Calculated properties

Crystal  Space group  System  Theory  Result
MgHgTe2  P-4m2  -  r2SCAN  shear modulus (Hill average) 13.65 GPa; Young's modulus (Hill average) 36.66 GPa; highest zone-centre vibration of the computed cell 253.9 cm⁻¹; energy of mixing from HgTe and MgTe in the F-43m structure 12.95 meV/atom; Poisson's ratio (Hill average) 0.342; longitudinal speed of sound in a polycrystal 3.145 km/s
BaSn2O3  C2/c  -  PET-OMat-S (machine-learned potential)  shear modulus (Hill average) 15.93 GPa; Young's modulus (Hill average) 42.15 GPa; Poisson's ratio (Hill average) 0.323; longitudinal speed of sound in a polycrystal 3.361 km/s; transverse speed of sound in a polycrystal 1.720 km/s; elastic Debye temperature 205.6 K
TaNb5AsP5  Imm2  -  MACE-MPA-0 (machine-learned potential)  shear modulus (Hill average) 109.1 GPa; Young's modulus (Hill average) 277.7 GPa; Poisson's ratio (Hill average) 0.272; longitudinal speed of sound in a polycrystal 6.756 km/s; transverse speed of sound in a polycrystal 3.780 km/s; elastic Debye temperature 498.6 K
Co3IrSb4Te4  R3  -  PBEsol  shear modulus (Hill average) 79.48 GPa; Young's modulus (Hill average) 194.5 GPa; highest zone-centre vibration of the computed cell 250.3 cm⁻¹; energy of mixing from IrSbTe and CoSbTe in the P213 structure 7.545 meV/atom; Poisson's ratio (Hill average) 0.224; longitudinal speed of sound in a polycrystal 4.882 km/s
KGeO6I  P312  -  optB88-vdW  shear modulus (Hill average) 30.40 GPa; Young's modulus (Hill average) 77.51 GPa; elastic constant C11 168.7 GPa; elastic constant C12 77.16 GPa; elastic constant C13 24.53 GPa
Hf2CrMn3  R-3m  -  MACE-MPA-0 (machine-learned potential)  shear modulus (Hill average) 57.85 GPa; Young's modulus (Hill average) 157.0 GPa; elastic constant C11 279.5 GPa; elastic constant C12 142.8 GPa; elastic constant C13 135.6 GPa; elastic constant C33 256.9 GPa
VGeO4  I-4  -  PET-OMat-S (machine-learned potential)  shear modulus (Hill average) 9.29 GPa; Young's modulus (Hill average) 23.51 GPa; elastic constant C11 35.73 GPa; elastic constant C12 -2.43 GPa; elastic constant C13 14.39 GPa; elastic constant C33 28.81 GPa
TaWRu4Ir2  C2/m  -  PET-MAD-S 1.6 (machine-learned potential)  shear modulus (Hill average) 142.2 GPa; Young's modulus (Hill average) 362.0 GPa; Poisson's ratio (Hill average) 0.273; longitudinal speed of sound in a polycrystal 5.236 km/s; transverse speed of sound in a polycrystal 2.927 km/s; elastic Debye temperature 398.5 K
NbMoCN  P-6m2  -  PET-OMat-S (machine-learned potential)  shear modulus (Hill average) 172.5 GPa; Young's modulus (Hill average) 435.3 GPa; elastic constant C11 474.8 GPa; elastic constant C12 180.8 GPa; elastic constant C13 204.1 GPa; elastic constant C33 651.5 GPa
Ti2VRh9  P-3m1  -  MACE-MPA-0 (machine-learned potential)  shear modulus (Hill average) 123.4 GPa; Young's modulus (Hill average) 315.1 GPa; highest zone-centre vibration of the computed cell 235.8 cm⁻¹; energy of mixing from TiRh3 and VRh3 in the Pm-3m structure 3.956 meV/atom; Poisson's ratio (Hill average) 0.277; longitudinal speed of sound in a polycrystal 6.194 km/s
Ca2SiF8  C2/m  -  SevenNet-0 (machine-learned potential)  shear modulus (Hill average) 22.57 GPa; Young's modulus (Hill average) 60.20 GPa; Poisson's ratio (Hill average) 0.334; longitudinal speed of sound in a polycrystal 5.427 km/s; transverse speed of sound in a polycrystal 2.712 km/s; elastic Debye temperature 387.2 K
Zr2InAl  Cmmm  -  PET-OMAD-S (machine-learned potential)  shear modulus (Hill average) 52.05 GPa; Young's modulus (Hill average) 133.3 GPa; Poisson's ratio (Hill average) 0.281; longitudinal speed of sound in a polycrystal 5.036 km/s; transverse speed of sound in a polycrystal 2.780 km/s; elastic Debye temperature 339.9 K
SrGeF6  R-3m  -  PET-MAD-S 1.6+D3(BJ) (machine-learned potential)  shear modulus (Hill average) 28.37 GPa; Young's modulus (Hill average) 74.91 GPa; elastic constant C11 101.9 GPa; elastic constant C12 61.54 GPa; elastic constant C13 36.79 GPa; elastic constant C33 152.7 GPa
LiCu2Si  Fm-3m  at 15 GPa  PET-OMAD-S (machine-learned potential)  shear modulus (Hill average) 71.70 GPa; Young's modulus (Hill average) 189.3 GPa; elastic constant C11 211.8 GPa; elastic constant C12 157.4 GPa; elastic constant C44 134.0 GPa; Poisson's ratio (Hill average) 0.320
Ag4Si  I-42m  -  PET-OMat-S (machine-learned potential)  shear modulus (Hill average) 22.88 GPa; Young's modulus (Hill average) 62.43 GPa; elastic constant C11 84.33 GPa; elastic constant C12 66.87 GPa; elastic constant C13 69.48 GPa; elastic constant C33 126.2 GPa
Nb3Mo3RuCu  Pmm2  -  PET-OMat-S (machine-learned potential)  shear modulus (Hill average) 77.01 GPa; Young's modulus (Hill average) 205.2 GPa; Poisson's ratio (Hill average) 0.332; longitudinal speed of sound in a polycrystal 5.702 km/s; transverse speed of sound in a polycrystal 2.859 km/s; elastic Debye temperature 378.0 K